Relaxed structures from a DFT study of interstitial H near the interface of SiO2 on Si0.5Ge0.5(001) strained to Si

They can include metastable forms and reference structures, such as a clean host or a free molecule. Learned potentials proposed many of the starting structures, and made any amorphous part.

A periodic cell (Ge44H7O69Si89, net moment 1 μB), relaxed in r2SCAN:
209
Lattice="10.8886 0 0 0 10.8886 0 0.5626 0.159 30.5215" pbc="T T T"
O 2.869 8.157 0.138
O 8.378 2.668 0.252
Si 4.402 4.139 0.629
Si 1.699 7.082 0.592
Si 3.94 9.319 0.629
Si 1.321 1.231 0.701
Si 9.145 9.099 0.746
Si 7.286 1.538 0.762
Si 9.448 3.779 0.846
Si 7.504 7.348 0.759
Si 2.806 5.39 1.868
Ge 5.624 8.227 1.944
Ge 5.723 2.795 2.049
Si 8.312 5.495 1.996
Ge 0.144 8.229 1.965
Si 2.814 10.877 2.004
Si 8.284 10.819 2.115
Ge 0.106 2.623 2.175
Ge 4.206 6.764 3.307
Ge 4.218 1.39 3.36
Si 1.533 4.081 3.391
Ge 9.712 6.793 3.427
Si 1.49 9.554 3.432
Si 7.019 4.16 3.473
Si 6.881 9.555 3.482
Ge 9.619 1.263 3.562
Si 2.877 8.177 4.744
Si 2.889 2.769 4.788
Ge 0.172 5.398 4.846
Ge 5.557 5.437 4.833
Si 8.307 8.196 4.793
Si 8.321 2.768 4.856
Ge 0.146 10.811 4.933
Ge 5.534 10.901 4.869
Ge 1.549 1.39 6.224
Ge 6.961 1.4 6.248
Si 4.193 4.089 6.239
Ge 1.564 6.82 6.213
Ge 6.974 6.831 6.221
Si 4.157 9.516 6.217
Si 9.665 4.074 6.255
Si 9.61 9.49 6.274
Si 2.865 5.428 7.642
Si 8.303 5.418 7.617
Ge 0.147 8.175 7.643
Ge 5.58 8.223 7.632
Si 2.842 10.862 7.624
Si 8.288 10.873 7.645
Ge 0.161 2.754 7.664
Ge 5.583 2.779 7.659
Ge 4.179 1.365 9.019
Ge 9.645 6.777 9.036
Si 1.51 9.541 9.042
Ge 9.633 1.363 9.06
Si 1.546 4.089 9.06
Si 6.986 4.108 9.054
Ge 4.197 6.824 9.05
Si 6.948 9.559 9.058
Si 2.854 8.227 10.448
Si 8.299 8.184 10.403
Si 2.886 2.75 10.454
Si 8.304 2.767 10.468
Ge 5.598 5.434 10.452
Ge 11.033 5.398 10.456
Ge 5.55 10.901 10.455
Ge 11.027 10.863 10.468
Ge 1.54 6.801 11.841
Si 9.606 9.509 11.811
Ge 1.561 1.362 11.869
Ge 6.912 1.42 11.875
Si 4.23 4.088 11.854
Si 9.661 4.08 11.881
Ge 6.983 6.833 11.86
Si 4.162 9.587 11.867
Si 2.923 5.433 13.234
Ge 10.971 8.154 13.204
Ge 5.571 8.259 13.213
Si 8.226 10.827 13.17
Ge 11.063 2.744 13.271
Si 8.314 5.423 13.26
Si 2.865 10.897 13.35
Ge 5.56 2.815 13.372
Ge 9.597 1.269 14.518
Si 1.613 4.109 14.635
Ge 4.259 6.852 14.639
Si 1.466 9.447 14.599
Si 7.021 4.159 14.748
Ge 9.607 6.82 14.699
Si 6.911 9.568 14.661
Ge 4.166 1.438 14.837
Si 10.936 10.745 15.871
Si 8.386 2.694 15.99
Ge 11.1 5.432 15.973
Si 2.817 8.158 16.007
Ge 5.812 5.715 16.124
Si 8.259 8.248 16.057
Si 3.01 3.048 16.235
Ge 5.648 10.941 16.163
O 1.059 0.939 16.57
Si 10.097 3.7 17.222
Si 4.066 9.628 17.339
Si 7.339 1.178 17.433
Si 4.245 4.618 17.393
Si 9.44 9.747 17.352
Si 0.782 2.061 17.709
O 2.286 2.69 17.719
Ge 6.96 7.179 17.761
O 8.422 10.922 17.905
Si 2.324 7.06 18.023
H 3.116 10.543 18.039
O 3.162 5.662 18.062
O 0.785 6.871 18.506
O 5.032 3.881 18.609
H 9.668 4.13 18.564
O 9.974 8.925 18.671
O 6.843 1.959 18.779
Si 5.418 8.577 18.911
O 11.167 1.257 19.02
H 2.84 7.958 19.074
Si 6.329 3.36 19.402
O 7.532 4.448 19.422
Si 10.556 7.6 19.41
O 9.482 6.415 19.6
Si 7.917 6.011 19.681
O 5.997 9.879 19.751
O 4.95 7.519 20.103
Si 10.916 1.254 20.612
O 11.14 8.127 20.831
O 5.849 3.12 20.91
O 9.334 1.19 21.009
O 0.671 2.615 21.165
Si 5.66 10.432 21.241
O 0.71 10.78 21.186
O 4.655 0.803 21.272
O 7.599 6.31 21.252
O 3.255 2.978 21.517
Si 4.709 2.349 21.748
Si 4.617 7.689 21.688
Si 10.958 9.419 21.797
O 1.599 4.982 21.897
O 7.047 10.915 21.896
O 3.081 7.252 21.954
O 9.364 9.671 22.023
Si 8.621 0.223 22.11
Si 1.778 3.36 22.064
O 4.927 9.237 22.064
O 5.516 6.746 22.637
Si 6.997 6.116 22.739
Si 2.362 6.079 22.811
O 6.965 4.554 23.176
O 0.777 9.151 23.214
O 5.195 2.51 23.286
O 8.818 0.869 23.574
O 1.507 2.842 23.567
O 3.489 5.232 23.612
O 1.386 6.719 23.922
O 7.795 6.949 23.875
Si 6.203 3.47 24.117
H 1.955 3.254 24.314
Si 0.705 8.093 24.428
O 10.078 7.766 24.813
O 7.239 2.521 24.911
Si 8.13 1.171 24.998
O 5.334 4.314 25.194
Si 3.929 5.101 25.153
Si 8.639 7.213 25.228
O 7.214 10.779 25.43
O 1.445 8.703 25.71
O 2.74 4.207 25.811
O 4.065 6.556 25.828
O 9.339 1.431 26.038
O 8.773 5.803 26.03
O 7.978 8.344 26.192
O 5.456 8.817 26.207
Si 6.902 9.535 26.429
H 2.89 10.646 26.435
O 0.783 2.671 26.675
Si 4.559 7.653 26.913
Si 2.183 9.461 26.931
Si 2.057 3.556 27.122
Si 10.178 2.226 27.159
O 9.387 3.605 27.51
Si 9.005 5.186 27.509
O 3.262 8.392 27.546
O 3.16 2.617 27.835
O 5.326 4.16 27.926
O 6.932 10.159 27.931
O 5.429 6.841 28.024
O 1.092 9.935 28.035
O 1.656 4.765 28.105
O 5.42 1.457 28.248
O 10.219 6.033 28.204
O 7.634 5.366 28.341
O 10.37 1.179 28.388
Si 4.607 2.827 28.52
Si 6.048 5.457 28.602
Si 6.182 0.23 28.998
Si 0.612 5.531 29.067
Si 11.041 10.75 29.071
O 9.927 9.739 29.689
O 1.43 6.727 29.784
H 7.762 7.283 29.85
O 5.109 10.222 29.82
O 7.269 0.911 29.975
O 4.451 3.128 30.107
O 10.934 4.471 30.136
H 2.449 2.3 30.228
O 5.773 5.388 30.206
O 0.991 0.308 30.375

A periodic cell (Ge44H7O69Si89, net moment 1 μB), relaxed in r2SCAN:
209
Lattice="10.8886 0 0 0 10.8886 0 0.5626 0.159 30.5215" pbc="T T T"
O 2.863 8.136 0.142
O 8.379 2.646 0.246
Si 4.395 4.111 0.635
Si 1.696 7.056 0.59
Si 3.932 9.3 0.626
Si 1.305 1.226 0.694
Si 7.494 7.329 0.745
Si 9.139 9.078 0.735
Si 7.284 1.52 0.759
Si 9.45 3.752 0.847
Si 2.797 5.366 1.867
Ge 5.617 8.208 1.936
Ge 5.723 2.775 2.049
Si 8.307 5.477 1.981
Ge 0.136 8.208 1.955
Si 2.801 10.864 1.989
Si 8.278 10.797 2.108
Ge 0.094 2.598 2.187
Ge 4.205 1.375 3.349
Ge 4.196 6.746 3.298
Si 1.521 4.064 3.389
Ge 9.7 6.778 3.418
Si 1.48 9.541 3.418
Si 7.015 4.148 3.464
Si 6.87 9.539 3.473
Ge 9.603 1.24 3.564
Si 2.866 8.164 4.728
Si 2.879 2.755 4.781
Si 8.31 2.754 4.848
Ge 0.16 5.385 4.839
Ge 5.548 5.423 4.822
Si 8.295 8.182 4.785
Ge 0.137 10.792 4.925
Ge 5.521 10.887 4.855
Ge 1.535 1.377 6.214
Ge 6.945 1.39 6.235
Si 4.181 4.079 6.227
Si 9.651 4.062 6.246
Ge 1.553 6.812 6.199
Ge 6.958 6.82 6.212
Si 4.142 9.505 6.201
Si 9.597 9.477 6.265
Ge 5.57 2.771 7.646
Si 2.854 5.423 7.628
Si 8.287 5.407 7.604
Ge 5.56 8.214 7.618
Ge 11.023 8.164 7.63
Si 2.829 10.85 7.609
Si 8.274 10.866 7.63
Ge 0.147 2.743 7.653
Ge 4.162 1.358 8.999
Ge 9.615 1.356 9.05
Si 1.529 4.088 9.04
Si 6.967 4.102 9.042
Ge 4.181 6.818 9.044
Ge 9.63 6.767 9.019
Si 1.496 9.531 9.027
Si 6.93 9.553 9.036
Si 2.872 2.753 10.425
Ge 5.589 5.436 10.447
Ge 11.013 5.389 10.442
Si 2.827 8.215 10.442
Si 8.282 8.178 10.376
Ge 5.532 10.895 10.432
Ge 11.014 10.853 10.45
Si 8.288 2.768 10.456
Ge 1.539 1.374 11.831
Ge 6.891 1.418 11.849
Si 4.201 4.094 11.833
Ge 1.503 6.794 11.841
Si 9.588 9.495 11.785
Si 4.145 9.581 11.84
Si 9.639 4.082 11.874
Ge 6.984 6.832 11.851
Si 8.22 10.828 13.129
Ge 11.05 2.743 13.246
Si 2.887 5.424 13.228
Ge 10.916 8.133 13.211
Ge 5.559 8.257 13.186
Ge 5.545 2.827 13.336
Si 8.318 5.441 13.275
Si 2.837 10.904 13.299
Ge 9.585 1.266 14.482
Si 1.43 9.465 14.538
Si 1.565 4.098 14.633
Ge 4.24 6.852 14.603
Si 6.916 9.569 14.613
Si 6.998 4.166 14.724
Ge 4.135 1.444 14.774
Ge 9.583 6.812 14.779
Si 10.898 10.733 15.848
Si 8.382 2.704 15.944
Si 2.794 8.197 15.939
Ge 5.678 0.1 16.067
Ge 11.117 5.426 16.069
Ge 5.781 5.708 16.108
Si 8.17 8.265 16.108
Si 2.993 3.02 16.204
O 1.032 0.904 16.566
Si 10.074 3.654 17.239
Si 4.052 9.709 17.158
Si 7.318 1.231 17.398
Si 4.197 4.616 17.358
Si 1.808 6.622 17.386
Si 9.388 9.779 17.36
Si 0.779 2.022 17.712
O 2.277 2.661 17.692
Ge 6.782 7.23 17.79
O 3.043 5.669 17.903
H 3.155 10.598 17.947
O 8.383 10.974 17.911
H 9.61 4.053 18.581
O 6.771 2.054 18.692
O 4.953 3.991 18.659
O 1.041 7.208 18.695
O 9.969 9.01 18.688
O 11.216 1.229 19.044
H 3.561 8.303 19.008
Si 5.069 8.395 19.076
Si 6.28 3.433 19.389
O 7.485 4.525 19.408
O 9.503 6.479 19.445
Si 10.582 7.701 19.433
Si 7.925 6.081 19.682
O 5.53 9.859 19.712
O 5.245 7.345 20.364
Si 10.939 1.28 20.633
O 5.851 3.096 20.896
O 11.017 8.166 20.922
O 9.347 1.253 20.981
O 0.709 2.651 21.151
Si 5.547 10.427 21.233
O 7.742 6.302 21.294
O 0.687 10.809 21.26
O 4.583 0.814 21.43
O 3.283 3.044 21.577
O 7.035 10.923 21.587
Si 4.724 2.382 21.802
O 1.62 5.035 21.91
Si 4.78 7.642 21.887
Si 10.891 9.468 21.875
Si 8.545 0.298 22.029
Si 1.788 3.41 22.077
O 3.215 7.259 22.066
O 9.31 9.76 22.092
O 5.025 9.221 22.193
Si 2.402 6.1 22.848
Si 7.181 6.113 22.803
O 5.691 6.745 22.871
O 7.125 4.548 23.245
O 5.263 2.585 23.317
O 0.7 9.182 23.29
O 8.587 0.991 23.481
O 1.472 2.893 23.573
O 3.495 5.214 23.649
O 1.417 6.76 23.938
O 8.079 6.951 23.857
Si 6.269 3.523 24.175
H 1.952 3.265 24.321
Si 0.782 8.131 24.504
Si 8.086 1.19 24.995
O 7.208 2.548 25.056
O 10.229 7.775 25.099
O 5.399 4.411 25.211
Si 3.95 5.106 25.186
Si 8.748 7.212 25.303
O 7.22 10.768 25.436
O 1.654 8.791 25.674
O 2.8 4.155 25.834
O 9.383 1.405 25.943
O 4.016 6.559 25.873
O 8.774 5.78 26.073
O 7.99 8.334 26.2
O 5.469 8.793 26.205
Si 6.911 9.519 26.43
O 0.802 2.637 26.649
H 2.996 10.706 26.612
Si 4.579 7.64 26.939
Si 2.273 9.489 26.991
Si 10.191 2.181 27.104
Si 2.07 3.517 27.124
O 9.398 3.55 27.486
Si 9.005 5.127 27.532
O 3.319 8.398 27.622
O 3.144 2.571 27.868
O 5.296 4.133 27.932
O 6.936 10.138 27.935
O 5.474 6.81 28.015
O 1.101 9.888 28.041
O 1.65 4.734 28.09
O 5.42 1.431 28.245
O 10.205 5.978 28.243
O 10.358 1.121 28.325
O 7.634 5.275 28.369
Si 4.598 2.792 28.532
Si 6.049 5.415 28.607
Si 6.181 0.207 28.997
Si 0.62 5.488 29.076
Si 11.037 10.722 29.051
O 9.925 9.717 29.68
O 1.436 6.692 29.781
H 7.748 7.263 29.836
O 5.106 10.2 29.818
O 7.264 0.89 29.976
O 4.459 3.086 30.121
H 2.429 2.318 30.241
O 10.968 4.421 30.151
O 5.756 5.363 30.209
O 0.973 0.319 30.349

A periodic cell (Ge44H7O69Si89, charge -1), relaxed in r2SCAN:
209
Lattice="10.8886 0 0 0 10.8886 0 0.5626 0.159 30.5215" pbc="T T T"
O 2.877 8.157 0.135
O 8.386 2.666 0.25
Si 4.4 4.147 0.624
Si 1.705 7.084 0.595
Si 3.948 9.318 0.63
Si 1.322 1.229 0.699
Si 9.146 9.096 0.746
Si 7.289 1.539 0.76
Si 9.452 3.778 0.849
Si 7.509 7.344 0.763
Si 2.811 5.393 1.871
Ge 5.63 8.226 1.946
Ge 5.722 2.795 2.04
Si 8.317 5.491 1.999
Ge 0.147 8.227 1.965
Si 2.817 10.874 2.001
Si 8.288 10.817 2.113
Ge 0.117 2.624 2.172
Ge 4.215 6.76 3.31
Ge 4.225 1.385 3.357
Si 1.543 4.077 3.393
Ge 9.72 6.788 3.429
Si 1.499 9.55 3.432
Si 7.024 4.153 3.471
Si 6.89 9.551 3.484
Ge 9.63 1.258 3.559
Si 2.885 8.172 4.745
Si 2.898 2.762 4.79
Ge 0.182 5.392 4.848
Ge 5.567 5.43 4.836
Si 8.317 8.19 4.796
Si 8.33 2.76 4.854
Ge 0.156 10.806 4.933
Ge 5.543 10.897 4.869
Ge 1.561 1.382 6.228
Ge 6.974 1.391 6.25
Si 4.204 4.079 6.24
Ge 1.578 6.811 6.215
Ge 6.987 6.823 6.225
Si 4.168 9.508 6.217
Si 9.676 4.064 6.255
Si 9.623 9.479 6.276
Si 2.88 5.419 7.645
Si 8.317 5.407 7.62
Ge 0.16 8.163 7.646
Ge 5.59 8.214 7.636
Si 2.855 10.851 7.627
Si 8.303 10.863 7.646
Ge 0.173 2.745 7.668
Ge 5.596 2.77 7.661
Ge 4.194 1.351 9.02
Ge 9.661 6.762 9.041
Si 1.528 9.524 9.044
Ge 9.65 1.347 9.064
Si 1.562 4.08 9.063
Si 6.999 4.095 9.057
Ge 4.214 6.81 9.057
Si 6.965 9.546 9.059
Si 8.315 8.169 10.407
Si 2.903 2.738 10.454
Si 8.32 2.754 10.468
Ge 5.62 5.425 10.464
Ge 11.05 5.384 10.465
Si 2.867 8.207 10.455
Ge 11.048 10.845 10.471
Ge 5.567 10.888 10.456
Si 9.628 9.487 11.815
Ge 1.579 1.349 11.866
Ge 6.931 1.405 11.877
Si 4.242 4.079 11.859
Si 9.677 4.056 11.884
Ge 1.555 6.787 11.858
Ge 7.015 6.812 11.877
Si 4.186 9.565 11.866
Ge 10.967 8.12 13.226
Ge 5.593 8.237 13.221
Si 8.245 10.807 13.167
Ge 11.095 2.732 13.27
Si 2.916 5.394 13.253
Si 8.364 5.419 13.28
Si 2.89 10.882 13.34
Ge 5.583 2.808 13.37
Ge 9.617 1.255 14.504
Ge 4.262 6.832 14.634
Si 1.488 9.432 14.581
Si 1.56 4.121 14.667
Si 7.058 4.14 14.744
Si 6.948 9.541 14.667
Ge 4.193 1.423 14.827
Ge 9.7 6.721 14.761
Si 10.959 10.728 15.855
Si 8.453 2.701 15.996
Si 2.845 8.17 16.002
Si 8.31 8.202 16.041
Ge 5.833 5.698 16.109
Si 3.011 3.034 16.201
Ge 0.466 5.6 16.165
Ge 5.699 10.946 16.154
O 1.064 0.927 16.565
Si 10.174 3.772 17.157
Si 4.096 9.643 17.311
Si 9.482 9.708 17.341
Si 7.407 1.17 17.426
Si 4.272 4.58 17.366
Si 0.79 2.079 17.679
O 2.316 2.664 17.699
Ge 6.969 7.178 17.748
O 8.463 10.885 17.901
Si 2.305 6.979 17.962
H 3.158 10.572 18.012
O 3.222 5.623 18.068
H 9.696 4.1 18.519
O 5.075 3.815 18.56
O 10.054 8.904 18.66
O 6.912 1.931 18.791
O 0.907 6.855 18.784
H 2.959 7.929 18.905
Si 5.424 8.591 18.893
O 11.172 1.281 19.006
Si 6.368 3.334 19.38
O 7.555 4.439 19.419
Si 10.581 7.606 19.487
O 9.48 6.436 19.625
Si 7.922 6.009 19.666
O 5.998 9.897 19.745
O 4.983 7.541 20.109
Si 10.903 1.301 20.588
O 5.863 3.115 20.891
O 11.047 8.169 20.942
O 9.32 1.258 20.993
O 0.669 2.66 21.14
O 7.582 6.296 21.244
Si 5.647 10.468 21.22
O 0.674 10.831 21.204
O 4.618 0.824 21.256
O 3.258 3.03 21.496
Si 4.703 2.372 21.721
Si 4.631 7.723 21.68
Si 10.91 9.495 21.85
O 1.593 5.029 21.87
O 3.087 7.303 21.944
O 7.017 11.001 21.876
Si 1.776 3.408 22.031
Si 8.586 0.322 22.102
O 4.943 9.27 22.068
O 9.323 9.767 22.09
O 5.514 6.777 22.649
Si 6.988 6.127 22.729
Si 2.347 6.133 22.778
O 6.946 4.569 23.193
O 5.175 2.531 23.269
O 0.744 9.252 23.271
O 1.502 2.892 23.538
O 8.762 0.999 23.558
O 3.457 5.284 23.603
O 1.361 6.779 23.879
O 7.805 6.953 23.864
Si 6.163 3.492 24.12
H 1.948 3.312 24.282
Si 0.692 8.138 24.432
O 10.071 7.797 24.832
Si 8.092 1.218 25.001
O 7.171 2.55 24.965
Si 3.89 5.14 25.14
O 5.285 4.34 25.187
Si 8.633 7.226 25.221
O 7.213 10.792 25.413
O 1.448 8.697 25.731
O 2.698 4.246 25.796
O 4.034 6.586 25.834
O 9.309 1.462 26.04
O 8.778 5.818 26.029
O 7.957 8.35 26.186
O 5.443 8.838 26.204
Si 6.894 9.552 26.416
H 2.88 10.659 26.434
O 0.772 2.674 26.676
Si 4.551 7.674 26.916
Si 2.18 9.475 26.94
Si 2.046 3.57 27.109
Si 10.164 2.239 27.16
O 9.387 3.623 27.518
Si 9.007 5.205 27.509
O 3.266 8.42 27.566
O 3.168 2.638 27.801
O 5.34 4.167 27.918
O 6.93 10.178 27.918
O 5.425 6.851 28.016
O 1.088 9.953 28.041
O 1.65 4.765 28.109
O 10.221 6.048 28.207
O 5.41 1.464 28.252
O 7.635 5.39 28.337
O 10.354 1.183 28.383
Si 4.605 2.841 28.509
Si 6.049 5.47 28.598
Si 6.181 0.239 28.995
Si 0.612 5.538 29.071
Si 11.026 10.758 29.074
O 9.918 9.738 29.685
O 1.437 6.731 29.783
O 5.118 10.222 29.819
H 7.769 7.279 29.853
O 7.273 0.92 29.965
O 4.435 3.149 30.092
O 10.93 4.479 30.136
H 2.453 2.277 30.208
O 5.771 5.398 30.2
O 0.967 0.317 30.382

A periodic cell (Ge44H7O69Si89, charge -1), relaxed in r2SCAN:
209
Lattice="10.8886 0 0 0 10.8886 0 0.5626 0.159 30.5215" pbc="T T T"
O 2.874 8.159 0.128
O 8.389 2.668 0.244
Si 4.408 4.146 0.633
Si 1.703 7.085 0.588
Si 3.944 9.321 0.625
Si 1.328 1.242 0.705
Si 9.15 9.104 0.742
Si 7.293 1.544 0.762
Si 9.457 3.782 0.837
Si 7.51 7.351 0.752
Si 2.81 5.395 1.866
Ge 5.631 8.231 1.938
Ge 5.732 2.801 2.046
Si 8.322 5.498 1.988
Ge 0.149 8.233 1.96
Si 2.821 10.881 1.997
Si 8.29 10.822 2.112
Ge 0.115 2.633 2.173
Ge 4.215 6.767 3.304
Ge 4.227 1.391 3.353
Si 1.543 4.085 3.393
Ge 9.721 6.794 3.422
Si 1.5 9.558 3.425
Si 7.032 4.164 3.468
Si 6.888 9.556 3.479
Ge 9.629 1.266 3.557
Si 2.886 8.181 4.738
Si 2.899 2.767 4.784
Ge 0.181 5.401 4.846
Ge 5.568 5.438 4.829
Si 8.315 8.194 4.789
Si 8.331 2.769 4.852
Ge 0.159 10.814 4.926
Ge 5.542 10.904 4.864
Ge 1.559 1.391 6.223
Ge 6.971 1.401 6.243
Si 4.206 4.085 6.231
Ge 1.579 6.823 6.208
Ge 6.985 6.829 6.221
Si 4.166 9.518 6.212
Si 9.674 4.073 6.254
Si 9.624 9.488 6.264
Si 2.88 5.427 7.63
Si 8.311 5.412 7.619
Ge 0.159 8.173 7.639
Ge 5.587 8.222 7.627
Si 2.852 10.862 7.62
Si 8.303 10.871 7.63
Ge 0.169 2.753 7.664
Ge 5.596 2.78 7.658
Ge 4.19 1.364 9.014
Si 1.56 4.095 9.049
Ge 4.219 6.806 9.046
Ge 9.66 6.769 9.032
Si 1.524 9.536 9.038
Si 6.967 9.556 9.041
Ge 9.635 1.359 9.056
Si 6.997 4.103 9.064
Si 2.91 2.774 10.438
Si 2.867 8.204 10.431
Si 8.311 8.176 10.392
Ge 5.583 10.905 10.433
Si 8.303 2.749 10.479
Ge 5.609 5.424 10.473
Ge 11.045 5.391 10.459
Ge 11.032 10.856 10.458
Ge 1.576 1.373 11.819
Ge 1.548 6.8 11.849
Si 9.608 9.497 11.806
Si 4.196 9.565 11.811
Ge 6.878 1.442 11.897
Si 4.261 4.061 11.882
Si 9.671 4.066 11.882
Ge 7.018 6.82 11.87
Si 8.212 10.822 13.138
Si 2.933 5.425 13.232
Ge 10.973 8.152 13.217
Ge 5.596 8.257 13.203
Si 2.871 10.865 13.239
Ge 11.091 2.729 13.257
Si 8.337 5.403 13.29
Ge 5.43 2.689 13.462
Ge 9.598 1.247 14.472
Si 1.626 4.084 14.637
Ge 4.28 6.852 14.629
Si 1.492 9.474 14.553
Si 6.981 4.114 14.686
Ge 9.655 6.786 14.736
Si 6.952 9.546 14.667
Ge 3.925 1.138 15.091
Si 10.934 10.742 15.842
Si 8.374 2.68 15.926
H 3 0.115 15.998
Si 2.831 8.187 15.971
Ge 11.163 5.413 16.054
Ge 5.84 5.688 16.099
Si 8.289 8.231 16.076
Ge 5.711 10.857 16.229
Si 2.997 3.012 16.26
O 0.933 1.006 16.579
Si 10.032 3.695 17.21
Si 7.382 1.179 17.421
Si 4.25 4.607 17.355
Si 1.864 6.589 17.383
Si 3.986 9.63 17.372
Si 9.468 9.754 17.357
Si 0.72 2.096 17.743
O 2.218 2.734 17.74
Ge 6.958 7.17 17.758
O 3.104 5.656 17.923
O 8.493 10.96 17.934
H 3.118 10.506 18.215
H 9.548 4.139 18.523
O 5.041 3.977 18.639
O 6.865 2.024 18.728
O 1.13 7.188 18.713
O 10.032 8.961 18.687
Si 5.342 8.534 18.883
O 11.18 1.264 19.066
Si 6.346 3.405 19.39
Si 10.665 7.668 19.438
O 7.554 4.489 19.485
O 9.612 6.426 19.5
Si 8.023 6.048 19.656
O 5.96 9.821 19.75
O 4.811 7.495 20.065
Si 10.908 1.257 20.645
O 5.855 3.088 20.886
O 11.084 8.144 20.932
O 9.32 1.186 21.014
O 0.652 2.615 21.221
O 7.749 6.373 21.248
Si 5.649 10.392 21.233
O 4.653 0.774 21.301
O 0.699 10.795 21.251
O 3.26 2.957 21.528
Si 4.723 2.332 21.74
Si 4.59 7.659 21.658
O 1.601 4.97 21.911
Si 10.946 9.444 21.877
O 7.037 10.888 21.88
O 3.058 7.268 22.007
Si 8.597 0.241 22.123
Si 1.79 3.35 22.084
O 4.941 9.191 22.074
O 9.36 9.7 22.127
O 5.532 6.672 22.522
Si 7.039 6.121 22.682
Si 2.342 6.077 22.826
O 7.023 4.554 23.13
O 5.222 2.533 23.275
O 0.792 9.175 23.286
O 8.769 0.94 23.566
O 1.541 2.844 23.598
O 3.481 5.243 23.623
O 1.351 6.697 23.937
O 7.74 6.964 23.88
Si 6.232 3.506 24.09
H 2.024 3.245 24.328
Si 0.686 8.073 24.456
O 10.045 7.761 24.792
O 7.234 2.566 24.942
Si 8.114 1.209 25.005
O 5.376 4.378 25.158
Si 3.949 5.121 25.152
Si 8.606 7.221 25.218
O 7.205 10.809 25.435
O 2.789 4.199 25.824
O 4.059 6.577 25.832
O 1.402 8.627 25.778
O 9.341 1.443 26.033
O 8.749 5.815 26.028
O 7.968 8.363 26.185
O 5.451 8.839 26.208
Si 6.898 9.557 26.426
H 2.855 10.611 26.375
O 0.792 2.683 26.666
Si 4.565 7.668 26.917
Si 2.17 9.443 26.939
Si 10.186 2.237 27.15
Si 2.069 3.562 27.121
O 9.396 3.617 27.496
Si 9.002 5.195 27.502
O 3.274 8.407 27.564
O 3.155 2.617 27.85
O 5.317 4.169 27.917
O 6.936 10.171 27.931
O 5.443 6.85 28.015
O 1.658 4.78 28.088
O 1.109 9.955 28.052
O 5.423 1.465 28.244
O 10.219 6.042 28.192
O 7.634 5.359 28.342
O 10.378 1.191 28.379
Si 4.608 2.833 28.522
Si 6.048 5.461 28.598
Si 6.184 0.24 28.998
Si 0.613 5.538 29.057
Si 11.042 10.766 29.077
O 9.927 9.75 29.682
O 1.431 6.732 29.776
H 7.77 7.288 29.842
O 5.11 10.228 29.814
O 7.272 0.921 29.971
O 4.462 3.133 30.107
O 10.935 4.471 30.116
H 2.456 2.299 30.222
O 5.769 5.396 30.199
O 0.978 0.328 30.384
